DFT results

Compound, System, Method, Remark, Shortest Ti-Al distance from the solute [Å], Shortest Ti-Ta distance from the solute [Å], Hirshfeld magnetic moment of the Ti solute [μB], Voronoi volume of the Ti solute [Å³]
Ti substituting for Sc at the coincidence interface of Al₃Sc(111) with Ta-terminated WC-type TaN(0001), "most favorable segregation site, 1 solute per 0.87 nm², supercell with 1:4 surface cells, rotation angle 0°, in-plane strains in TaN of -1.6% and -1.6%", r2SCAN meta-GGA, "an idealized interface, with no sites tried inside the TaN", 2.80, 3.01, 0.00, 16.9